1. SiCl₃ adsorbed on silicon-terminated PtSi(011) (lattice axes b < a < c) with a precoverage of 10.1 Pt per nm², 1.58 nm² of surface per periodic cell: rev-vdW-DF2 (remark: an adsorbed state may be short-lived) shortest Cl–Pt bond length between adsorbate and surface 2.46 Å, shortest Si–Pt bond length between adsorbate and surface 2.31 Å, largest Cl-Si bond length inside the adsorbate 2.31 Å